Computed values

clean (110)-oriented NiAl surface, surface Ni atom (bonded to 6 Al and 4 Ni, and to Ga of the adsorbate; 0.2 Å below the adsorbate-free surface's top heavy atom) beside reacted GaCl3 (split into Cl2Ga (on Al and Ni) and Cl (on Al and Ni)), surface coverage 1.08 nm⁻²; r2SCAN ΔSCF on r2SCAN+rVV10 geometries (remark: its lab check passed, but had no case like this; other products may be lower); binding energy of the Ni 2p3/2 photoemission line (zero at the Fermi level, calibrated using one measured line) 853.15 eV; Ni 2p3/2 binding energy shift relative to the substrate peak 0.27 eV; initial-state Ni 2p3/2 chemical shift referenced to the substrate signal 0.23 eV; final-state component of the Ni 2p3/2 CLS (referenced to the substrate line) 0.04 eV
bare (010) surface of NiSi (space group Pnma, b < a and b < c), surface Ni atom (bonded to H and 4 Si; 0.1 Å above the adsorbate-free surface's top heavy atom; one of 2 alike) beside reacted SiH(NMe2)3 (split into C6H18N3Si (on Si) and H (on Ni)), surface coverage 0.89 nm⁻²; PBEsol ΔSCF on r2SCAN+rVV10 geometries (remark: its lab check passed, but had no case like this; the thin slab distorts; the surface is metastable, as it has a lower form; its calibration, in a metal, may not carry over; other products may be lower); binding energy of the Ni 2p3/2 photoemission line (zero at the Fermi level, calibrated using one measured line) 853.05 eV